When Sr2ScPO6 (Fm-3m, cubic) is calculated with DFT (PBEsol), the wavenumber of the lowest-lying optical phonon at the Brillouin zone centre (negative if imaginary) is 124.2 1/cm, the ⟨ε_∞⟩ is 4.379, the isotropically averaged refractive index n(λ → ∞) is 2.092 and the double refraction (n_e − n_o) is 0.000.
We ran PET-OMAD-S (machine-learned potential) on MgScNO (P4/mmm, tetragonal) (pressure: 2.5 GPa) and found that its wavenumber of the lowest-lying optical phonon at the Brillouin zone centre (negative if imaginary) is 253.3 1/cm, its κ_l,avg (300 K) is 25.91 W m-1 K-1, its in-plane (⊥ c) lattice thermal conductivity at 300 K is 26.96 W m-1 K-1, its κ_L,c(300 K) is 23.82 W m-1 K-1 and its isotopically pure lattice thermal conductivity κ_pure at 300 K, averaged over x, y and z is 26.78 W m-1 K-1.
When Ga2Al2P3Sb (R3m) (+2.25% shear strain between [0001] and [1-100]) is calculated with MACE-MPA-0 (machine-learned potential), the wavenumber of the lowest-lying optical phonon at the Brillouin zone centre (negative if imaginary) is 50.31 1/cm.
When RuIr5 (Cmmm, orthorhombic) (+3% (001) biaxial strain, out-of-plane dimension fixed) is calculated with DFT (PBEsol), the wavenumber of the lowest-lying optical phonon at the Brillouin zone centre (negative if imaginary) is 99.26 1/cm.
We ran hybrid DFT (HSE06) on MgNa2SiSe4 (I-42m, tetragonal) (same cell size and shape as MgAg2SiSe4) and found that its wavenumber of the lowest-lying optical phonon at the Brillouin zone centre (negative if imaginary) is 45.93 1/cm.
When Ba2AlNbO6 (Fm-3m, cubic) (pressure: 3 GPa) is calculated with DFT (r2SCAN), the wavenumber of the lowest-lying optical phonon at the Brillouin zone centre (negative if imaginary) is 143.4 1/cm, the ⟨ε_∞⟩ is 4.538, the isotropically averaged refractive index n(λ → ∞) is 2.130 and the double refraction (n_e − n_o) is 0.000.
We ran PET-MAD-S 1.6 (machine-learned potential) on NaScOsH6 (F-43m) and found that its wavenumber of the lowest-lying optical phonon at the Brillouin zone centre (negative if imaginary) is 178.4 1/cm.
When NaPS2 (C2/c, monoclinic) is calculated with DFT (PBEsol), the wavenumber of the lowest-lying optical phonon at the Brillouin zone centre (negative if imaginary) is -46.04 1/cm, the ⟨ε_∞⟩ is 7.137 and the isotropically averaged refractive index n(λ → ∞) is 2.671.
When Fe3GaAl2 (P4/mmm, tetragonal) (-3.6% (001) biaxial strain, out-of-plane dimension fixed) is calculated with DFT (r2SCAN) (remark: doubtful: it relaxed to a cell whose proportions differ from the given one's by over 8%), the wavenumber of the lowest-lying optical phonon at the Brillouin zone centre (negative if imaginary) is -123.8 1/cm.
When LaAgCdSb2 (P3m1, trigonal) is calculated with DFT (PBEsol), the wavenumber of the lowest-lying optical phonon at the Brillouin zone centre (negative if imaginary) is 42.26 1/cm.
We ran DFT (r2SCAN) on Sr2CaSnTe2Se2 (P2/m) (+2.4% shear strain between [001] and [010]) and found that its wavenumber of the lowest-lying optical phonon at the Brillouin zone centre (negative if imaginary) is -44.49 1/cm, its ⟨ε_∞⟩ is 6.886 and its isotropically averaged refractive index n(λ → ∞) is 2.624.
We ran HSEsol on Zr4CN (Cmmm) (+2% biaxial strain in the (010) plane) and found that its wavenumber of the lowest-lying optical phonon at the Brillouin zone centre (negative if imaginary) is 79.31 1/cm.
When Rb3NaAuICl2 (Pm, monoclinic) is calculated with DFT (PBEsol), the wavenumber of the lowest-lying optical phonon at the Brillouin zone centre (negative if imaginary) is 27.86 1/cm, the ⟨ε_∞⟩ is 3.036 and the isotropically averaged refractive index n(λ → ∞) is 1.742.
We ran hybrid DFT (HSE06) on VNbMoP3 (R3, rhombohedral) and found that its wavenumber of the lowest-lying optical phonon at the Brillouin zone centre (negative if imaginary) is 211.2 1/cm.
When RbN3 (I4/mcm, tetragonal) (same cell size and shape as CsN3) is calculated with DFT (PBEsol), the wavenumber of the lowest-lying optical phonon at the Brillouin zone centre (negative if imaginary) is 44.92 1/cm, the ⟨ε_∞⟩ is 2.393, the isotropically averaged refractive index n(λ → ∞) is 1.547 and the double refraction (n_e − n_o) is -0.192.
When SnHfS2Se2 (P3m1, trigonal) is calculated with r2SCAN+rVV10, the wavenumber of the lowest-lying optical phonon at the Brillouin zone centre (negative if imaginary) is 13.96 1/cm.